DFT results

Formula & Symmetry & System & Method & Result \\
\hline
BaMgS2 & #166 & - & GW (G0W0 from PBE) & calculated smallest direct gap 3.753 eV \\
Mo9PtNiCu & #99 & under biaxial strain of +2.4% in the (001) plane & PBEsol & strain normal to the (001) plane -3.679 % \\
FeRhPtAl & #47 & - & PBEsol & density of states within about 0.2 eV of the Fermi level 0.821 states/eV per atom; mean Fermi velocity 2.834 10⁵ m/s; spin polarisation near the Fermi level -69.65 %; largest spin moment on one atom 2.990 μB \\
ScInGaN3 & #44 & under biaxial strain of +1.2% in the (001) plane & PBEsol & volume 13.7 Å³ per atom \\